Calculations on tetragonal Al7AuBa2 (P4mm, #99) with r²SCAN yield an elastic tensor component C11 of 104 GPa, an elastic tensor component C12 of 26.4 GPa, an elastic tensor component C13 of 46.8 GPa, an elastic tensor component C33 of 97.5 GPa, an elastic tensor component C44 of 43.7 GPa and an elastic tensor component C66 of 37.0 GPa. Calculations on tetragonal Sn4Ga4Sr (P4_2/nmc, #137) with r²SCAN yield an average QTAIM atomic volume of Sr of 21.3 Å^3, an average QTAIM atomic volume of Ga of 21.5 Å^3 and an average QTAIM atomic volume of Sn of 29.1 Å^3. With r²SCAN, we obtain for tetragonal Al2ScGe (I4/mmm, #139) a ρλ along the worst axis of 14.4 ×10⁻¹⁶ Ω m². Calculations on monoclinic TaCaRbS4 (P2_1/m, #11) with r2SCAN+rVV10 shifted to the HSE06 gap yield a 589 nm index of refraction with vibration direction nearly normal to (001) of 2.23, a refractive index for 589 nm light polarised parallel to the b-axis of 2.27 and a refractive index at 589 nm in a direction 7° from the a axis of 2.32. With r²SCAN, we obtain for NiMo2Re2S8 (Imm2) a volume of 17.2 Å3/atom. Calculations on Li2CuSiO4 (I-42m) with r²SCAN yield a total magnetic moment per atom of 0.00 μB per atom. With r2SCAN shifted to the HSE06 gap with spin–orbit coupling, we obtain for orthorhombic BiNaCs2 (Cmcm, #63) a refractive index at 589 nm for light polarized along a of 2.60, a refractive index for 589 nm light polarised parallel to the b-axis of 2.67 and a refractive index along the c axis at 589 nm of 2.50. With r²SCAN, we obtain for Ho6Ni2Ga (Immm) an Im ε_inter at ħω = 0.5 eV of 60, an Im ε_inter at ħω = 0.75 eV of 46, an Im ε_inter at ħω = 1 eV of 40, an Im ε_inter at ħω = 1.25 eV of 31, an Im ε_inter at ħω = 1.5 eV of 27 and an Im ε_inter at ħω = 2 eV of 20. Calculations on MgHgS2 (P3m1) with r²SCAN yield a formation enthalpy of -0.92 eV/atom. Calculations on Zr2N2S (P63/mmc) with r2SCAN shifted to the HSE06 gap yield an ordinary refractive index at 589 nm of 2.99 and a refractive index along the c axis at 589 nm of 2.97. With r²SCAN, we obtain for V5MoRh2 (Amm2) a total magnetic moment per atom of 0.12 μB per atom. Calculations on trigonal ordered Cs1.5Na0.5BeF4 (P-3m1, #164) with HSE06 yield a calculated electronic band gap of 9.01 eV.